Within RPBE, Ga2AlSb3 (No. 9) (remark: doubtful: it includes the strain energy of another functional's geometry) is found to have a configurational energy (Imm2 ordering taken as zero) of 0.006 meV per atom.